Simulation summary

Compound & Symmetry & System & Theory & V/N [Å³ per atom] \\
\hline
Pb2ZrTiO6 & Pmm2 & +1% uniaxial strain along [001] & PET-OMat-S (machine-learned potential) & 14 \\